First-principles data

At the r²SCAN level, C impurity on the Si site at the interface between C54-phase TiSi2(311) and Si(111) (0.43×10¹⁴ atoms/cm²) (remark: another sort of site lies lower; an idealized interface; this method failed its lab check) shows a ΔSBH for electrons (doped − undoped) of 0.01 eV.
At the HSE level, interfacial Ge_Si in the C49-TiSi2(021)/Si(110) contact (1.19×10¹⁴ atoms/cm²) (remark: an idealized interface; the same calculation in r2SCAN failed its lab check) shows a ΔSBH for electrons (doped − undoped) of -0.01 eV.
At the HSE level, As in place of Si at the interface of Er3Si5(0001) on Si(111) (1.3×10¹⁴ per cm²) (remark: a coarse k-mesh; a lone dopant may differ; an idealized interface; the same calculation in r2SCAN failed its lab check) shows a ΔSBH for electrons (doped − undoped) of 0.00 eV.
At the HSE level, Te in place of As at the interface of Ag(110) on GaAs(110) (2.2×10¹⁴ per cm²) (remark: a lone dopant may differ; an idealized interface; the same calculation in r2SCAN failed its lab check on Si and Ge) shows a ΔSBH for electrons (doped − undoped) of 0.00 eV.
According to r²SCAN, interfacial phosphorus impurity on germanium lattice sites, PtGe2(100) on Ge(001) (0.78×10¹⁴ atoms/cm²) (remark: the Fermi level reaches a band edge; an idealized interface; this method failed its lab check) has a ΔSBH for electrons (doped − undoped) of 0.00 eV.
At the r²SCAN level, interfacial Ga_Si in the C49-TiSi2(021)/Si(110) contact (0.6×10¹⁴ atoms/cm²) (remark: an idealized interface; this method failed its lab check) shows a ΔSBH for electrons (doped − undoped) of 0.06 eV.
According to r²SCAN, interfacial silicon impurity on germanium lattice sites, TiGe2(010) on Ge(001) (1.24×10¹⁴ atoms/cm²) (remark: the Fermi level reaches a band edge; an idealized interface; this method failed its lab check) has a ΔSBH for electrons (doped − undoped) of 0.00 eV.
At the r²SCAN level, Ge in place of Si at the interface of Ti5Si3(10-11) on Si(001) (1.69×10¹⁴ per cm²) (remark: an idealized interface; this method failed its lab check) shows a ΔSBH for electrons (doped − undoped) of -0.01 eV.